Computed values

BaSrPb<sub>2</sub>Se<sub>4</sub> (barium strontium lead selenide) (space group P2/m) was studied in DD-PBE0, where its calculated energy gap equals 2.06 eV. K<sub>2</sub>PdHg<sub>2</sub>Cl<sub>8</sub> (potassium palladium mercury chloride) (space group C2/m) (+3% (100) biaxial strain, out-of-plane dimension fixed) was studied in GLLB-SC, where its calculated energy gap equals 3.52 eV. PbSnO<sub>3</sub> (lead tin oxide) (space group Pnma) (under an applied pressure of 6 GPa) was studied in HSE06 (remark: doubtful: it includes the strain energy of another functional's geometry), where its H − H(Fd-3m) equals -162.2 meV per atom. Within r²SCAN+D3(BJ)-ATM, Ca<sub>2</sub>P<sub>2</sub>O<sub>7</sub> (space group C2/m) is found to have a CBM effective mass of 0.53 m₀. Within PBEsol, Sr2Pt3CdSb4 (space group P-4m2) is found to have a V/N of 23.8 Å3/atom. Within r2SCAN, GaPbIO<sub>6</sub> (space group P312) is found to have a m<sub>h</sub>* (harmonic average over directions) of 0.650 m₀, an isotropic shear modulus μ (Hill approximation) of 46.73 GPa, a Young's modulus E in the Hill approximation of 122.4 GPa, a C<sub>11</sub> of 222.3 GPa and a C<sub>12</sub> of 107.9 GPa. Sc4Ag2CuAl (space group R-3m) was studied in r2SCAN, where its lattice parameter along the a axis equals 4.774 Å, its c equals 23.28 Å, its ρ equals 5.270 g cm⁻³ and its mean nearest-neighbour distance equals 2.849 Å. BaCuSeF (space group P4/nmm) (same cell size and shape as SrCuSeF) was studied in HSE06, where its calculated energy gap equals 2.53 eV. Experimentally, BaCuSeF (P4/nmm) has a band gap of 3.0 eV (298 K, bulk, undoped). KReBr<sub>6</sub> (potassium rhenium bromide) (space group R-3) ((0001) in-plane biaxial strain of -2%) was studied in r2SCAN, where its DOS near E<sub>F</sub> (about ±0.2 eV) equals 0.519 states/eV per atom, its spin polarization ratio near the Fermi energy equals 99.98 %, its maximum atom-resolved spin moment equals 1.792 μ_B, its E<sub>strain</sub> equals 2.489 meV per atom and its average in-plane normal stress (+ tensile, − compressive) equals -0.544 GPa. Within PBEsol, Ti<sub>2</sub>Ir<sub>2</sub>Co<sub>2</sub>ZnGa (space group P-4m2) is found to have a magnetic moment per atom of 0.13 μB/atom. Within MS-B86bl, TiVPtTe<sub>6</sub> (titanium vanadium platinum telluride) (space group Cm) (remark: doubtful: it includes the strain energy of another functional's geometry) is found to have a formation energy from the elements of -0.50 eV per atom. the Ir-Ni-Cu compound Ir<sub>3</sub>Ni<sub>2</sub>Cu (space group P3m1) was studied in PET-OMat-S (machine-learned potential), where its incompressibility equals 241 GPa.